{"formula": "tetragonal germanium oxide", "case": "vacancy-mediated Hf diffusion on the Ge sublattice, path: the lowest for long-range travel along one line, charge -4", "xc": "r2SCAN", "remark": "a rival form or path lies close; not checked against measurements", "activation energy for migration under hydrostatic strain, volume change -1.5% [eV]": 3.339, "activation energy for migration under hydrostatic strain, volume change +1.5% [eV]": 3.278, "diffusion barrier at -2% equibiaxial strain in the (001) plane [eV]": 3.085, "diffusion barrier at +2% equibiaxial strain in the (001) plane [eV]": 3.443, "activation energy for migration in the most favorable orientation, uniaxially stressed along [100] to -1% strain [eV]": 3.240, "activation energy for migration in the most favorable orientation, uniaxially stressed along [100] to +1% strain [eV]": 3.292}
{"formula": "molybdenum at the coincidence-lattice interface of copper (111) with the nitrogen-terminated (111) face of TiN", "case": "one solute per 0.66 nm² of interface, lattice-matched at 4:3 surface cells with a 30° twist, mismatch strain of -2.4% and -2.4% taken up by TiN", "xc": "PBEsol", "remark": "not checked against measurements; an idealized interface, with no sites tried inside the TiN; the two sides sheared, so it depends on the coverage", "segregation energy at the preferred site with respect to the substitutional position in bulk Cu (negative = exothermic) [eV]": -1.89}